DFT results

orthorhombic Ga$_2$ZrHf$_5$N$_2$ (Amm2, No. 38) by PET-MAD-S 1.6 (machine-learned potential) (remark: without LO-TO splitting) → highest zone-center phonon 518 cm-1